First-principles data

When γ-Si$_{3}$N$_{4}$ (Fd$\bar{3}$m, no. 227) (at 1.5 GPa) is calculated with PBEsol, the a is 7.734 Å, the density ρ is 4.028 g cm⁻³, the average nearest-neighbor distance ⟨d$_{NN}$⟩ is 1.804 Å, the minimum first-shell distance around N is 1.774 Å, the longest N bond length in the first coordination shell is 1.878 Å and the volumetric change is -0.481 %. As measured, Si3N4 (γ, spinel, Fd-3m) at ambient pressure has a = 7.738 Å and a density of 4.03 g/cm³.
When K2CdHgCl6 (P4/mmm) is calculated with PBEsol, the a is 5.191 Å, the length of lattice vector c is 10.42 Å, the density ρ is 3.571 g cm⁻³, the average nearest-neighbor distance ⟨d$_{NN}$⟩ is 2.794 Å, the minimum first-shell distance around Hg is 2.595 Å and the longest Hg bond length in the first coordination shell is 2.646 Å.